reaction Ru(C6H6)(chd)* → Ru(cyclo[CCHCHCHCHCH])(chd)* + H* on Ru(0001) precovered with 3.8 NH per nm², 1.59 nm² cell, chd: 1,3-cyclohexadiene
functional: RPBE//rev-vdW-DF2
transition-state destabilisation relative to the clean surface, both energies referenced to the gas (positive = less stable): 0.65 eV